Simulation summary

compound; space group; case; method; result
ThTc; Cmcm; -; DFT (r2SCAN); E_f -0.03 eV/atom
YTh3C4 (01-18); R-3m; -; DFT (r2SCAN); surface energy σ 0.92 J m-2
Hf3Zr2Si4; P4_12_12; -; DFT (r2SCAN); "volumetric mass density 8.53 g/cm3; decomposition energy (negative if stable) -14 meV per atom; cohesive energy E_c 6.38 eV/atom; density of states at the Fermi level 0.53 per eV per atom"
Sc3N2H2; R-3m; -; DFT (r2SCAN); "weighted surface energy γ̄ (Wulff shape) 0.97 J m-2; fractional area of the dominant set of symmetry-equivalent faces on the Wulff polyhedron 59 %; equilibrium crystal shape (ECS) flatness 1.97; elongation of the equilibrium crystal habit 1; Wulff shape sphericity Ψ 0.78; formation energy of a 5-nanometer particle -1.470 eV/atom"
Mg13RuRh6Cu21In; R3; -; DFT (r2SCAN); net spin moment 0.00 μ_B/atom
enargite-type Cu3PS4; -; gap: HSE06, wavelength: 589, thickness: 500; r2SCAN with independent particles and HSE06's gap; "spread in the absorption edge across light polarizations 0.17 eV; abs. coeff. (589 nm) 0.00 per μm; maximum theoretical power conversion efficiency (PCE) of a solar absorber layer 500 nm thick 13.2 %; independent-particle electronic dielectric constant 7.76"
RbHf3N4; R3m; -; DFT-PBEsol; E_f -1.44 eV/atom
Zr3Ti3BBi2; P-62m; -; DFT (r2SCAN); net spin moment 0.00 μ_B/atom
AgZn3ScO5; R3m; -; hybrid DFT (HSE06); calculated bandgap energy 2.64 eV
ordered ZnSe0.875S0.125; F-43m; -; DFT (r2SCAN); B_0 67 GPa
TlGaSiSe4; I222; -; r2SCAN+rVV10; "volumetric mass density 5.21 g/cm3; decomposition energy (negative if stable) -17 meV per atom; cohesive energy E_c 3.62 eV/atom"
LiRuAl2 (3 3 1); Fm-3m; -; DFT (r2SCAN); electron work function 3.97 eV
Pd17Se15; Pm-3m; neutral v_Se center; DFT (r2SCAN); net magnetic moment of the vacancy supercell relative to the pristine supercell 0.00 μB
Pb5La2S8; C2/m; neutral v_S center; r2SCAN+rVV10; net magnetic moment of the vacancy supercell relative to the pristine supercell 0.00 μB
BIG (Bi3Fe5O12); -; -; DFT (r2SCAN); B_0 134 GPa
Sc3AlO6; R3; -; DFT (r2SCAN); "shear modulus G 97 GPa; Young modulus 251 GPa"
Mg5Ag9; Cm; -; DFT (r2SCAN); volume 17.7 Å³/atom
AgInGeS4; I-4; -; hybrid DFT (HSE06); calculated smallest direct gap 2.17 eV
Lu3Pd5 (1 1 1); Cmcm; -; r2SCAN+rVV10; electron work function 4.17 eV
GdFeSc30Te16Se32; Fmm2; (001) surface; r2SCAN+rVV10; surface energy σ 0.70 J m-2
Rb2CdSnTe4; I-42m; -; r2SCAN+rVV10; net spin moment 0.00 μ_B/atom
Cs2Sr3Ti4O11F2; Fmm2; -; r2SCAN+rVV10; "shear modulus G 40 GPa; Young modulus 102 GPa"
Fe4Co5; I4/mmm; -; DFT (r2SCAN); net spin moment 2.30 μ_B/atom
LaPd6ThS8; Pm-3; -; DFT-PBEsol; volume 18.6 Å³/atom
RePt2; Immm; -; DFT (r2SCAN); volume 14.8 Å³/atom
NaGa3O5; C2/m; -; hybrid DFT (HSE06); "calculated smallest direct gap 4.27 eV; calculated E_gap with SO coupling 4.18 eV"
La3Y2Ge3; P63/mcm; -; DFT (r2SCAN); volume 28.4 Å³/atom
Sr12Ca4BiAs3Te10; R3m; -; hybrid DFT (HSE06); calculated bandgap energy 1.62 eV
TbNiRhAs2; P4/nmm; -; DFT (r2SCAN); "volumetric mass density 9.43 g/cm3; decomposition energy (negative if stable) 35 meV per atom; density of states at the Fermi level 0.34 per eV per atom"
Zn10Ti19O48; C2; -; hybrid DFT (HSE06); calculated bandgap energy 2.98 eV
Ta4WSe2; I4/mmm; -; r2SCAN+D4; net spin moment 0.00 μ_B/atom
MnGe16MoSi6O48 (0 1 -1); P1; -; DFT (r2SCAN); surface energy σ 1.17 J m-2